Rb2(NO2)Br (#61)
functional: the Bethe-Salpeter equation (on r²SCAN's bands)
BSE binding energy of the lowest singlet exciton: 4.376 eV
energy spacing from the lowest singlet exciton (S_1) to the first nondark one: 23 meV
exciton singlet–triplet splitting: 1078.0 meV

Li60AgNb11O60 (#10), gap: HSE06
functional: the Bethe-Salpeter equation (on r²SCAN's bands)
BSE binding energy of the lowest singlet exciton: 1.232 eV
exciton singlet–triplet splitting: 322.0 meV

Sm3Sc(HO2)(SeO4)4(OH)3·4H2O (#1), gap: HSE06
functional: the Bethe-Salpeter equation (on r²SCAN's bands)
BSE binding energy of the lowest singlet exciton: 1.574 eV
energy spacing from the lowest singlet exciton (S_1) to the first nondark one: 247 meV

beta-sodium aluminate, gap: HSE06
functional: the Bethe-Salpeter equation (on r²SCAN's bands)
BSE binding energy of the lowest singlet exciton: 0.983 eV
energy spacing from the lowest singlet exciton (S_1) to the first nondark one: 55 meV
exciton singlet–triplet splitting: 163.0 meV

Na3La(O2)3 (#1), gap: G0W0
functional: the Bethe-Salpeter equation (on r²SCAN's bands)
BSE binding energy of the lowest singlet exciton: 2.235 eV
energy spacing from the lowest singlet exciton (S_1) to the first nondark one: 0.000 meV
exciton singlet–triplet splitting: 962.4 meV

Rb8WMo8Sb6TeO48 (C2), gap: HSE06
functional: the Bethe-Salpeter equation (on r²SCAN's bands)
BSE binding energy of the lowest singlet exciton: 0.602 eV
total oscillator strength per unit volume of the lowest-energy bright exciton: 0.16 per nm³
oscillator strength f of the lowest-energy bright exciton, maximized over light polarization: 0.5 per nm³
exciton singlet–triplet splitting: 299.2 meV

Hf3SiO8 (#121)
functional: the Bethe-Salpeter equation (on r²SCAN's bands)
BSE binding energy of the lowest singlet exciton: 0.964 eV
energy of the first bright exciton relative to the lowest singlet exciton: 415 meV
energy spacing from the lowest singlet exciton (S_1) to the first nondark one: 311 meV
exciton singlet–triplet splitting: 40.0 meV

boron oxide (#15)
functional: the Bethe-Salpeter equation (on r²SCAN's bands)
BSE binding energy of the lowest singlet exciton: 1.975 eV
energy of the first bright exciton relative to the lowest singlet exciton: 0.000 meV
energy spacing from the lowest singlet exciton (S_1) to the first nondark one: 0.000 meV
total oscillator strength per unit volume of the lowest-energy bright exciton: 1.51 per nm³
oscillator strength f of the lowest-energy bright exciton, maximized over light polarization: 4.5 per nm³
exciton singlet–triplet splitting: 133.1 meV

Mg3RuO4 (#217), gap: HSE06
functional: the Bethe-Salpeter equation (on r²SCAN's bands)
BSE binding energy of the lowest singlet exciton: 2.075 eV
energy spacing from the lowest singlet exciton (S_1) to the first nondark one: 9 meV
exciton singlet–triplet splitting: 531.7 meV